DFT results

According to MACE-MPA-0 (machine-learned potential), ScBS₂O (Cc) (remark: doubtful: the cell and its end members may not have kept one structure) has an E_mix (ref. ScBO₃ and ScBS₃, both R3̄c) of 20.40 meV/atom.